Calculated properties

Q: What does DFT (r2SCAN) give for V-phase AlSc₂Si₂ (100) (9.8 Å film)?
A: The mean distance to the nearest neighbour is 2.554 Å, the distance between the film's outermost nuclei is 8.582 Å and the shortest distance between two atoms is 2.344 Å.

Q: What does DFT (r2SCAN) give for Cu₂Zn₃ (010) (space group Fdd2) (9.2 Å film)?
A: The surface energy is 1.41 J/m2.